Computed values

When gaseous WCp(CO) (name: carbonyl(cyclopentadienyl)tungsten) is calculated with G0W0@ωB97X-D3(BJ)//ωB97X-D3(BJ) (remark: not checked against measurements; a ground state's spin is unsure), the binding energy of occupied level 1 (counted from the highest, with levels of like energy grouped) is 7.1 eV, the binding energy of occupied level 2 (counted from the highest, with levels of like energy grouped) is 8.0 eV, the binding energy of occupied level 3 (counted from the highest, with levels of like energy grouped) is 8.2 eV, the binding energy of occupied level 4 (counted from the highest, with levels of like energy grouped) is 9.8 eV, the binding energy of occupied level 5 (counted from the highest, with levels of like energy grouped) is 10.5 eV and the binding energy of occupied level 6 (counted from the highest, with levels of like energy grouped) is 13.1 eV.
When a surface Hf atom (bonded to 8 O; 4.2 Å below the adsorbate-free surface's top heavy atom) beside reacted F2 (split into 2 × F (on Hf)) on monoclinic HfO2(001) hydroxylated to 7.6 bridged OH groups/nm² (coverage 0.95 × 10¹⁴ cm⁻²) is calculated with r²SCAN ΔSCF on r²SCAN+rVV10 geometries (remark: its lab check passed, but had no case like this; other products may be lower; less sure for a transition metal in a compound), the core-level Hf 4f7/2 binding-energy shift (relative to the substrate's own line) is 0.24 eV, the initial-state part of the Hf 4f7/2 shift (relative to the substrate's own line) is 0.23 eV and the final-state (screening) part of the Hf 4f7/2 shift (relative to the substrate's own line) is 0.01 eV.
When the RP-type layered perovskite Ba4Zr3O10 ((001)-oriented film under -2% biaxial strain, space group Cmce (No. 64), ideal RP cell setting with a ≤ b) is calculated with PBEsol (remark: the same calculation in r2SCAN+rVV10 missed its lab check; the Ruddlesden-Popper cell can't hold tilts that may lower it; r2SCAN+rVV10 missed a lab check of how strain shifts anatase's soft mode), the soft-mode frequency along a is 117 cm-1, the soft-mode frequency along b is 117 cm-1, the soft-mode frequency along c is 147 cm-1, the soft-mode share of the ionic permittivity along a is 0.23, the soft-mode share of the ionic permittivity along b is 0.23 and the soft-mode share of the ionic permittivity along c is 0.32.
We ran PBE0-D3(BJ)/SMD//B3LYP-D4 on the aqueous oxidation of the Si-Ge bond of Si(OH)-Ge at a corner of a ten-atom cage cut from silicon and capped with H, as on a (111) face, with Si elsewhere (a cluster model of SiGe) by H2O2 (3 further explicit waters, etchant at 1 mol/L, multistep oxidation) (remark: this method missed its lab check; in ωB97M-V/SMD it lies below a neighboring minimum, so is no barrier from that side) and found that its Gibbs energy of the first transition state relative to the separated reactants (Si-O forms and H transfer, 25 °C) is 68.9 kJ/mol.
When the gas-phase dissociative ionization e⁻ + Y(NH2)(OEt)2 → Y(NH2)(OEt) + OEt⁺ (rearranged) + 2 e⁻ is calculated with r²SCAN-D4//ωB97X-D3(BJ) (remark: not checked against measurements), the thermochemical threshold energy at 0 K is 11.00 eV.
We ran RPBE//r²SCAN+rVV10 on the reaction O-GaCl2* + H2O → O-GaCl(OH)* + HCl (co-reactant's ligand exchange; following O-H* + GaCl3 → O-GaCl2* + HCl; the grafted Ga is bonded to one O and one OH of the surface) on bixbyite-structure In2O3(111) surface hydroxylated with 3.4 bridge-bonded OH per nm² (1.78 nm² simulation cell) (remark: r2SCAN+rVV10 missed its lab check on barriers; a lower path may exist; the barrier may be largely the molecule's release from another site) and found that its activation barrier (from the adsorbed state) is 0.98 eV, its transition-state energy (relative to the separated reactants) is 0.53 eV, its reverse barrier (from an intermediate) is 0.18 eV and its overall barrier (largest rise from any state to a later one, desorption included) is 1.04 eV.
When the gas-phase ion-pair formation e⁻ + Ni(OH)(iPr-amd) → Ni(OH)⁻ + iPr-amd⁺ (rearranged) + e⁻ (iPr-amd: N,N'-diisopropylacetamidinato) is calculated with PBE0-D3(BJ)//ωB97X-D3(BJ) (remark: not checked against measurements; a ground state's spin is unsure), the thermochemical threshold energy at 0 K is 8.25 eV.
We ran HISS on a C-on-Si substitution complexed with a Ti-on-Si substitution in β-N4Si3 (μ_tot(q = -2) = 0 μB, μ_tot(q = -3) = 1 μB, q = -2 in a metastable atomic configuration) (remark: it has rearranged away from the named sites; such values missed their lab check) and found that its relaxation energy (charge -2, from the geometry of charge -3) is 0.77 eV, its Huang Rhys factor (charge -2, from the geometry of charge -3) is 10, its effective phonon energy (charge -2, along the -2/-3 configuration coordinate) is 64 meV, its relaxation energy (charge -3, from the geometry of charge -2) is 0.79 eV, its Huang Rhys factor (charge -3, from the geometry of charge -2) is 11 and its effective phonon energy (charge -3, along the -2/-3 configuration coordinate) is 61 meV.
We ran PBEsol ΔSCF on r²SCAN+rVV10 geometries on a surface Ge atom (bonded to 3 Ge, and to S of the adsorbate; 0.7 Å below the adsorbate-free surface's top heavy atom) beside reacted SF4 (split into F2S (on Ge) and 2 × F (on Ge)) on bare Ge(100), with buckled dimers (p(2×2)) (coverage 0.78 per nm²) (remark: its lab check passed, but had no case like this; a 3p hole stands in for the 3d one; other products may be lower) and found that its core-level Ge 3d5/2 binding energy (from the vacuum level of the adsorbate-free surface, calibrated to one measured line) is 34.39 eV and its core-level Ge 3d5/2 binding-energy shift (relative to the substrate's own line) is 0.56 eV.
We ran r2SCAN on an O atom (bonded to 3 Ga at 1.81 to 1.92 Å) in amorphous Ga-Zn oxide (Ga:Zn = 5:1) (defect-free, quenched sample 7) (remark: such values missed their lab check; a learned potential made the glass) and found that its quadrupole coupling C_Q of ¹⁷O is 4.81 MHz and its field-gradient asymmetry η is 0.47.
We ran transition-state theory on HSE06-D3(BJ)//r²SCAN+rVV10 on the reaction CH2* → CH* + H* (decomposition of an adsorbed fragment; the group's H moves to a surface Ge atom that is three or more bonds from its site) bridging neighbouring atoms of two dimers in one row (Ge and Ge) on otherwise clean Si(001)-2×1, with its top layer of Ge (2.36 nm² cell) (remark: r2SCAN+rVV10 missed its lab check on barriers; a state with two lone dangling bonds may have a lower, spin-polarized form; the surface rearranged as it relaxed) and found that its log10 of the rate constant of crossing the barrier in s⁻¹ (400 °C) is -5.8, its log10 of the rate constant of crossing the barrier in s⁻¹ (600 °C) is -1.3, its log10 of the rate constant of crossing the barrier in s⁻¹ (800 °C) is 1.4 and its log10 of the rate constant of crossing the barrier in s⁻¹ (1000 °C) is 3.4.
When Ti substituting for Sc at the coincidence interface of Al3Sc(111) with Ti-terminated TiN(111) (solute coverage 1 atom per 0.87 nm², 1:4 coincidence cell, 0° rotation, TiN strained -3.4% and -3.4%) is calculated with r2SCAN (remark: not checked against measurements; an idealized interface, with no sites tried inside the TiN; the conductor would break within itself first), the free-surface segregation energy from a substitutional site in bulk Al3Sc (negative if bound) (solute on the Al3Sc fracture surface) is -0.24 eV.